Simulation summary

Task: estimate the r2SCAN+rVV10 result for cadmium substituting for bismuth (CdBi) in MnBiNbO5 in P1, No. 1 (1 in every 4 substituted).
Answer: M_tot per cell 1 μB and maximum spin magnetic moment on a single atom 4.288 μB

Task: estimate the HSE06 hybrid DFT result for the W2Al5(100) surface in P4/mbm, No. 127 (film thickness 18.2 Å).
Answer: work function Φ 4.7 eV

Task: estimate the DFT-LDA result for Zr6IrBiSb in P-6, No. 174.
Answer: mean density of states in a window of roughly ±0.4 eV centred on E_F 0.860 states/eV per atom

Task: estimate the r2SCAN meta-GGA result for a neutral hydrogen vacancy (VH) (site 1 of 4) in Cs2NH5 in Cm, No. 8 (32 atoms per supercell).
Answer: M_tot per cell 1 μB and maximum spin magnetic moment on a single atom 0.035 μB